Calculated properties

The reaction Mo(CO)6 → Mo(CO)5* + CO on a-HfO2 with 6.7 F/nm² (1.19 nm² supercell) was studied in HSE06-D3(BJ)//r2SCAN+rVV10 (remark: r2SCAN+rVV10 missed its lab check on barriers; includes a rearrangement of the surface; one patch of a glass that a learned potential made; the slab has a lower form), where its activation barrier relative to the adsorbed state equals 1.46 eV.

Within rev-vdW-DF2//r2SCAN+rVV10, the reaction Ru(EtCp)(NC4H4) → C11H12NRu* + H* (by C-H scission, on the surface's metal atoms; Ru(EtCp)(NC4H4) = (ethylcyclopentadienyl)(pyrrolyl)ruthenium) at a full inhibitor layer of bis(dimethylamino)dimethylsilane (bound by SiMe2(NMe2)2 → SiC4H12N* + C2H6N*; 1.1 per nm²) on bare TiN(100) (1.78 nm² cell) (remark: not checked against measurements; an unconfirmed saddle; its electronic state is in doubt) is found to have an activation barrier relative to the adsorbed state of 1.85 eV.

Within rev-vdW-DF2//r2SCAN+rVV10, the reaction Ru(C6H6)(chd) → Ru(C6H6)* + chd (Ru(C6H6)(chd) = (benzene)(1,3-cyclohexadiene)ruthenium) on β-Si3N4(0001) with 6.0 OH and 6.0 NH per nm² (1.50 nm² cell) (remark: r2SCAN+rVV10 missed its lab check on barriers; a higher saddle may lie on the way; a lower path may exist; a structure isn't fully relaxed; the saddle covers only part of the step; the saddle may be that of another motion; the slab has a lower form) is found to have an activation barrier relative to the adsorbed state of 3.60 eV and an apparent activation energy relative to the separated reactants of 2.98 eV.

Within optB88-vdW//r2SCAN+rVV10, the reaction MoO2Br* + H2 → (MoO2Br·H2)* (with its H-H bond parted) on native W oxide modelled as amorphous WO3 at an OH density of 4.1 nm⁻², after the reaction O-H* + MoO2Br2 → O-MoO2Br* + HBr (1.46 nm² supercell) (remark: not checked against measurements; a spin crossing wasn't calculated; one patch of a glass that a learned potential made; the path was followed in a higher electronic state) is found to have an activation barrier relative to the adsorbed state of 1.86 eV and an apparent activation energy relative to the separated reactants of 1.72 eV.